Computed values

In2SnTa2O6 in C2/m, #12 was studied in HSE06, where its density ρ equals 7.34 g cm⁻³ and its E_compound − E_competing phases equals 98 meV per atom. Within r²SCAN, the Mg3W2Mo3N10(0001) surface in R3m, #160 (remark: may be polar) is found to have a γ_surf of 2.2 J m-2. Within r²SCAN, the FeCoBe2(110) surface in I4/mmm, #139 is found to have a γ_surf of 2.5 J m-2. Within r²SCAN, Rh2P in Fm-3m is found to have an α²F-weighted log-average phonon energy from r2SCAN of 20.0 meV and a twice the first moment of the Eliashberg function α²F(ω) in r2SCAN of 129 meV². CuBe in R-3m, #166 was studied in r²SCAN, where its formation energy from the elements equals -0.1 eV/atom. Within r2SCAN+rVV10, Hg4Se3S in Pmn21 is found to have a net magnetic moment μ of 0.0 μ_B/atom. Within r2SCAN+rVV10, K2HfTe2Cl in P63/mmc is found to have a G-modulus of 21 GPa and a modulus of elasticity of 53 GPa. Within r2SCANh, Hg5Zn7S12 in P21 is found to have a static relative permittivity of 12. Within r²SCAN, the CaMg4SnBi2(20-21) surface in P6_3/mmc, #194 (remark: perhaps lowered by a distortion) is found to have a γ_surf of 0.5 J m-2. NaPb2LaSe4 in Imma, #74 (temperature: 600, bands: hse06, carriers: holes, doping: 19) was studied in phonons at Γ and the response to a field (r2SCAN), where its static dielectric constant used in AMSET equals 48.2 and its effective PO phonon energy ħω_PO equals 20 meV. The (100) surface of La2TiNbO3N3 in P21 was studied in r²SCAN, where its valence band maximum below the vacuum level equals 5.0 eV. Within r²SCAN, ZnGa2GeN4 in I-42m is found to have an increase in Raman shift of the highest-energy Raman-allowed mode under a linear compression of 1% of 28.0 cm^-1.